PET-OMAD-S (machine-learned potential) run on Al4Mo3 (I4/mmm, No. 139) finished: single-crystal elastic constant C44 = 113.4 GPa, Poisson's ratio (Voigt–Reuss–Hill average) = 0.372
PET-OMat-S (machine-learned potential) run on HgCd2ZnS4 (I-42m, No. 121) finished: single-crystal elastic constant C44 = 29.43 GPa, Poisson's ratio (Voigt–Reuss–Hill average) = 0.334, polycrystalline longitudinal elastic wave velocity vl = 4.013 km/s, shear sound speed (polycrystalline) = 2.003 km/s, ΘD (elastic) = 229.8 K
SevenNet-l3i5 (machine-learned potential) run on Bi6TeO12 (R-3, No. 148) finished: single-crystal elastic constant C44 = 27.43 GPa, Poisson's ratio (Voigt–Reuss–Hill average) = 0.344, polycrystalline longitudinal elastic wave velocity vl = 3.764 km/s, shear sound speed (polycrystalline) = 1.835 km/s, ΘD (elastic) = 244.7 K
PET-OMAD-S (machine-learned potential) run on Ta2WSiC4 (P3m1) finished: single-crystal elastic constant C44 = 47.79 GPa, Poisson's ratio (Voigt–Reuss–Hill average) = 0.358, polycrystalline longitudinal elastic wave velocity vl = 5.613 km/s, shear sound speed (polycrystalline) = 2.642 km/s, ΘD (elastic) = 379.3 K
PET-OMat-S+D3(BJ) (machine-learned potential) run on magnesium indium sulfide (MgIn2S4) (R-3m, No. 166) finished: single-crystal elastic constant C44 = 10.68 GPa, Poisson's ratio (Voigt–Reuss–Hill average) = 0.314
DFT-LDA run on CdInAsTe (R3m) finished: single-crystal elastic constant C44 = 17.35 GPa, Poisson's ratio (Voigt–Reuss–Hill average) = 0.337, polycrystalline longitudinal elastic wave velocity vl = 3.707 km/s, shear sound speed (polycrystalline) = 1.839 km/s, ΘD (elastic) = 197.7 K
MACE-MPA-0 (machine-learned potential) run on AlZn3Pd4 (I4/mmm, No. 139) (remark: doubtful: it relaxed to a cell whose proportions differ from the given one's by over 8%) finished: single-crystal elastic constant C44 = 74.60 GPa, Poisson's ratio (Voigt–Reuss–Hill average) = 0.409, polycrystalline longitudinal elastic wave velocity vl = 4.218 km/s, shear sound speed (polycrystalline) = 1.654 km/s, ΘD (elastic) = 229.1 K
EAM (force field) run on CuAuPd6 (P4/mmm, No. 123) finished: single-crystal elastic constant C44 = 67.64 GPa, Poisson's ratio (Voigt–Reuss–Hill average) = 0.385, polycrystalline longitudinal elastic wave velocity vl = 4.360 km/s, shear sound speed (polycrystalline) = 1.889 km/s, ΘD (elastic) = 259.3 K
SevenNet-0 (machine-learned potential) run on Al3Ni2Co (P4/mmm, No. 123), at the lattice parameters of CoNi2Ga3 finished: single-crystal elastic constant C44 = 68.91 GPa, Poisson's ratio (Voigt–Reuss–Hill average) = 0.370, polycrystalline longitudinal elastic wave velocity vl = 6.013 km/s, shear sound speed (polycrystalline) = 2.734 km/s, ΘD (elastic) = 398.5 K
SevenNet-0 (machine-learned potential) run on Fe2Sb3 (R-3c, No. 167) (remark: doubtful: it relaxed to a cell whose proportions differ from the given one's by over 8%) finished: single-crystal elastic constant C44 = 44.44 GPa, Poisson's ratio (Voigt–Reuss–Hill average) = 0.373, polycrystalline longitudinal elastic wave velocity vl = 4.196 km/s, shear sound speed (polycrystalline) = 1.888 km/s, ΘD (elastic) = 234.3 K
PET-MAD-S 1.6 (machine-learned potential) run on Zn3CdS2Te2 (R3m, No. 160) finished: single-crystal elastic constant C44 = 18.21 GPa, Poisson's ratio (Voigt–Reuss–Hill average) = 0.315, polycrystalline longitudinal elastic wave velocity vl = 4.027 km/s, shear sound speed (polycrystalline) = 2.095 km/s, ΘD (elastic) = 237.9 K
PET-OMat-S (machine-learned potential) run on CrPtPd6 (P4/mmm) finished: single-crystal elastic constant C44 = 84.77 GPa, Poisson's ratio (Voigt–Reuss–Hill average) = 0.256, polycrystalline longitudinal elastic wave velocity vl = 3.884 km/s, shear sound speed (polycrystalline) = 2.224 km/s, ΘD (elastic) = 297.9 K
PET-OMAD-S (machine-learned potential) run on In2Sb5 (R-3m, No. 166) finished: single-crystal elastic constant C44 = 9.82 GPa, Poisson's ratio (Voigt–Reuss–Hill average) = 0.420, polycrystalline longitudinal elastic wave velocity vl = 2.860 km/s, shear sound speed (polycrystalline) = 1.064 km/s, ΘD (elastic) = 121.1 K
SevenNet-l3i5 (machine-learned potential) run on ZrTaCoSi2 (I-4m2) finished: single-crystal elastic constant C44 = 51.53 GPa, Poisson's ratio (Voigt–Reuss–Hill average) = 0.375, polycrystalline longitudinal elastic wave velocity vl = 5.230 km/s, shear sound speed (polycrystalline) = 2.342 km/s, ΘD (elastic) = 312.8 K
SevenNet-0 (machine-learned potential) run on Ga5NiEr (P4/mmm, No. 123), at the lattice parameters of ScNiGa5 finished: single-crystal elastic constant C44 = 27.90 GPa, Poisson's ratio (Voigt–Reuss–Hill average) = 0.356, polycrystalline longitudinal elastic wave velocity vl = 3.952 km/s, shear sound speed (polycrystalline) = 1.868 km/s, ΘD (elastic) = 245.2 K
MACE-MPA-0 (machine-learned potential) run on Sc3Pd2Zn3Ga (P-6) finished: single-crystal elastic constant C44 = 53.40 GPa, Poisson's ratio (Voigt–Reuss–Hill average) = 0.315, polycrystalline longitudinal elastic wave velocity vl = 4.511 km/s, shear sound speed (polycrystalline) = 2.344 km/s, ΘD (elastic) = 300.7 K
GGA-PBEsol run on SnFeBiSrO6 (R3, No. 146), at the lattice parameters of SrBiFeTiO6 finished: single-crystal elastic constant C44 = 70.78 GPa, largest on-site spin moment = 3.842 Bohr magnetons, Poisson's ratio (Voigt–Reuss–Hill average) = 0.336, polycrystalline longitudinal elastic wave velocity vl = 5.862 km/s, shear sound speed (polycrystalline) = 2.917 km/s, ΘD (elastic) = 423.9 K
PET-OMAD-S (machine-learned potential) run on PbIn2C (P63/mmc, No. 194), at the lattice parameters of In2SnC finished: single-crystal elastic constant C44 = 21.64 GPa, Poisson's ratio (Voigt–Reuss–Hill average) = 0.318, polycrystalline longitudinal elastic wave velocity vl = 3.646 km/s, shear sound speed (polycrystalline) = 1.885 km/s, ΘD (elastic) = 232.4 K
PET-OMat-S (machine-learned potential) run on Fe2CsSb2 (I4/mmm, No. 139) (remark: doubtful: it relaxed to a cell whose proportions differ from the given one's by over 8%) finished: single-crystal elastic constant C44 = 20.29 GPa, Poisson's ratio (Voigt–Reuss–Hill average) = 0.283, polycrystalline longitudinal elastic wave velocity vl = 2.862 km/s, shear sound speed (polycrystalline) = 1.574 km/s, ΘD (elastic) = 175.8 K
GGA-PBEsol run on ZrCdN2 (I41/amd, No. 141) finished: single-crystal elastic constant C44 = 93.84 GPa, shear sound speed (polycrystalline) = 3.343 km/s, ΘD (elastic) = 475.9 K
PET-OMat-S+D3(BJ) (machine-learned potential) run on lutetium fluoride (LuF3) (P63/m, No. 176) finished: single-crystal elastic constant C44 = 59.44 GPa, Poisson's ratio (Voigt–Reuss–Hill average) = 0.279, polycrystalline longitudinal elastic wave velocity vl = 4.290 km/s, shear sound speed (polycrystalline) = 2.374 km/s, ΘD (elastic) = 340.8 K
MACE-MPA-0 (machine-learned potential) run on EuPd2Si2 (P4/nmm) finished: single-crystal elastic constant C44 = 45.02 GPa, Poisson's ratio (Voigt–Reuss–Hill average) = 0.352, polycrystalline longitudinal elastic wave velocity vl = 4.321 km/s, shear sound speed (polycrystalline) = 2.063 km/s, ΘD (elastic) = 262.2 K [experiment: EuPd2Si2 (I4/mmm): Debye temperature 215 K (Mössbauer derived; crystalline, high temperature region, 151Eu Mössbauer)]
rev-vdW-DF2 run on PbBaBr (R-3m, No. 166) finished: single-crystal elastic constant C44 = 19.32 GPa, Poisson's ratio (Voigt–Reuss–Hill average) = 0.319
MACE-MPA-0 (machine-learned potential) run on MoLaN2 (R-3m, No. 166) finished: single-crystal elastic constant C44 = 111.7 GPa, Poisson's ratio (Voigt–Reuss–Hill average) = 0.317, polycrystalline longitudinal elastic wave velocity vl = 6.165 km/s, shear sound speed (polycrystalline) = 3.192 km/s, ΘD (elastic) = 449.1 K
MACE-MPA-0 (machine-learned potential) run on Al6CrZr (P4/mmm, No. 123) finished: single-crystal elastic constant C44 = 94.58 GPa, Poisson's ratio (Voigt–Reuss–Hill average) = 0.218, polycrystalline longitudinal elastic wave velocity vl = 7.575 km/s, shear sound speed (polycrystalline) = 4.547 km/s, ΘD (elastic) = 595.4 K
PET-OMat-S (machine-learned potential) run on PtCo2TiSi5 (P3m1, No. 156) finished: single-crystal elastic constant C44 = 63.60 GPa, Poisson's ratio (Voigt–Reuss–Hill average) = 0.348, polycrystalline longitudinal elastic wave velocity vl = 6.052 km/s, shear sound speed (polycrystalline) = 2.922 km/s, ΘD (elastic) = 402.2 K
PET-OMat-S (machine-learned potential) run on Ga2BP2As (I-4m2, No. 119) finished: single-crystal elastic constant C44 = 62.46 GPa, Poisson's ratio (Voigt–Reuss–Hill average) = 0.248, estimated Vickers hardness (empirical correlation) = 8.215 GPa, polycrystalline longitudinal elastic wave velocity vl = 6.111 km/s, shear sound speed (polycrystalline) = 3.539 km/s, ΘD (elastic) = 443.8 K
SevenNet-l3i5 (machine-learned potential) run on AlCr3N2 (P63/mmc, No. 194), at the lattice parameters of Ti3AlN2 finished: single-crystal elastic constant C44 = 22.69 GPa, Poisson's ratio (Voigt–Reuss–Hill average) = 0.389, polycrystalline longitudinal elastic wave velocity vl = 6.329 km/s, shear sound speed (polycrystalline) = 2.698 km/s, ΘD (elastic) = 396.7 K
MACE-MPA-0 (machine-learned potential) run on TaWN (P4/nmm) finished: single-crystal elastic constant C44 = 89.82 GPa, Poisson's ratio (Voigt–Reuss–Hill average) = 0.359, polycrystalline longitudinal elastic wave velocity vl = 5.149 km/s, shear sound speed (polycrystalline) = 2.415 km/s, ΘD (elastic) = 349.8 K
PET-OMAD-S (machine-learned potential) run on WV3Ta2 (R-3m, No. 166) finished: single-crystal elastic constant C44 = 69.57 GPa, Poisson's ratio (Voigt–Reuss–Hill average) = 0.358, polycrystalline longitudinal elastic wave velocity vl = 4.723 km/s, shear sound speed (polycrystalline) = 2.222 km/s, ΘD (elastic) = 300.5 K
MACE-MPA-0 (machine-learned potential) run on Ca3GeSe4 (P4/mmm, No. 123), at the lattice parameters of Ca3SnSe4 finished: single-crystal elastic constant C44 = 23.01 GPa, Poisson's ratio (Voigt–Reuss–Hill average) = 0.217, polycrystalline longitudinal elastic wave velocity vl = 4.552 km/s, shear sound speed (polycrystalline) = 2.736 km/s, ΘD (elastic) = 300.2 K
PET-OMAD-S (machine-learned potential) run on AgCs2SiBr5Cl (I4mm, No. 107) finished: single-crystal elastic constant C44 = 11.22 GPa, Poisson's ratio (Voigt–Reuss–Hill average) = 0.314, polycrystalline longitudinal elastic wave velocity vl = 3.080 km/s, shear sound speed (polycrystalline) = 1.603 km/s, ΘD (elastic) = 172.8 K